{"compound": "Sc4P3S", "space_group": "Cmmm", "system": "+1.6% biaxial strain in the (100) plane", "method": "vdW-DF-C09", "volume [Å3/atom]": 18}